Calculated properties

monoclinic PdAu4Sn (C2/m, No. 12)
functional: r²SCAN
shortest Pd–neighbor distance in the first coordination shell: 2.831 Å
longest Pd–X distance (X = first-shell neighbor): 3.022 Å